Calculated properties

Calculations on a (0 1 0) slab of Mg$_2$HgS$_3$ (Fdd2) (12.1 Å film) with HSE06 yield a specific surface energy of 0.4 J/m^2. With r²SCAN+D3(BJ)-ATM, we obtain for the (110) surface of SrCaO2 (P4/mmm) (7.4 Å film) a specific surface energy of 0.8 J/m^2. Calculations on a (11$\bar{2}$0) slab of ordered In$_{0.25}$Al$_{0.75}$P$_{0.5}$Sb$_{0.5}$ (P3m1) (10.4 Å film) with r²SCAN+D3(BJ)+SOC (remark: doubtful: it includes the strain energy of another functional's geometry) yield a specific surface energy of 0.7 J/m^2. With r²SCAN+rVV10, we obtain for a (0 0 1) slab of NbNiAs (Pnma) (3.6 Å film) a specific surface energy of 2.0 J/m^2. Calculations on a (11$\bar{2}$0) slab of BaCo$_2$F$_6$ (P$\bar{3}$1m) (5.3 Å film) with PBEsol yield a specific surface energy of 0.4 J/m^2. With r²SCAN, we obtain for a (11$\bar{2}$0) slab of YSeF (P6$_3$/mmc) (5.9 Å film) a specific surface energy of 0.9 J/m^2. Calculations on a (11$\bar{2}$0) slab of ordered In$_{0.25}$Al$_{0.75}$As$_{0.75}$Sb$_{0.25}$ (R3m) (8.4 Å film) with PET-OMAD-S (machine-learned potential) yield a specific surface energy of 0.6 J/m^2. With HSE06, we obtain for a (1 0 0) slab of Sr$_4$PbS$_5$ (I4/mmm) (8.4 Å film) a specific surface energy of 0.7 J/m^2. With HSE06, we obtain for a (0 1 0) slab of GdSeO$_3$Cl (Pnma) (10.5 Å film) (remark: doubtful: it includes the strain energy of another functional's geometry) a specific surface energy of 0.4 J/m^2. Calculations on a (0001) slab of Fe$_3$Al (P6$_3$/mmc) (10.3 Å film) with MEAM (force field) yield a specific surface energy of 2.0 J/m^2. Calculations on the (110) surface of Ti2TaGe (P4/mmm) (11.7 Å film) with HSE12+SOC (remark: doubtful: it includes the strain energy of another functional's geometry) yield a specific surface energy of 2.1 J/m^2. Calculations on a (0 1 0) slab of CaPb$_2$Te$_3$ (Immm) (6.4 Å film) with r²SCAN+rVV10 yield a specific surface energy of 0.3 J/m^2.